Simulation summary

r2SCAN predicts that Cu₄NiLa (P6̄m2) has a heat of formation of -0.17 eV/atom. In the lab, Cu4NiLa (P6/mmm) shows a formation enthalpy of -93.3 kJ/mol (298 K).
r2SCAN predicts that PdSm₂BaO₅ (P4/mbm) has a heat of formation of -2.92 eV/atom.
r2SCAN predicts that Ga₂In₂Ba (I4/mmm) has a heat of formation of -0.51 eV/atom.
r2SCAN predicts that Ni3Sb (P63/mmc) has a heat of formation of -0.08 eV/atom. When Ni3Sb (δ, Pmmn) is measured, the formation enthalpy is -75.3 kJ/mol.
r2SCAN gives AgI₃ (P6̄m2) a heat of formation of -0.08 eV/atom.
r²SCAN+rVV10 predicts that NbTe₃ (P2₁/m) has a heat of formation of -0.39 eV/atom.
r²SCAN+U+rVV10 gives VSnCs₂Br₆ (Fm3̄m) a heat of formation of -1.45 eV/atom.
r²SCAN+rVV10 gives AuHgAgS₂ (C2/c) a heat of formation of -0.12 eV/atom.
PBEsol predicts that LiCaCd (Pnma) has a heat of formation of -0.23 eV/atom.
r²SCAN+rVV10 predicts that ZrGeTe (P4/nmm) has a heat of formation of -0.92 eV/atom.
r2SCAN gives MnP-type IrSi (Pnma) a heat of formation of -0.74 eV/atom. As measured, IrSi (Pnma) has a formation enthalpy of -134 kJ/mol, or -0.694 eV/atom (298 K).
r²SCAN+rVV10 gives Cu₃Sc₂LiP₄ (P3m1) a heat of formation of -0.83 eV/atom.
r2SCAN gives BeSr₂O₃ (Cmce) a heat of formation of -2.97 eV/atom.
r²SCAN+U predicts that FeLi₃O₄ (Cmmm) has a heat of formation of -1.73 eV/atom.
r²SCAN+rVV10 predicts that Zr₂MnLi₄I₁₂ (P3̄1m) has a heat of formation of -1.09 eV/atom.
r2SCAN gives CaB₂S₄ (R3c) a heat of formation of -1.02 eV/atom.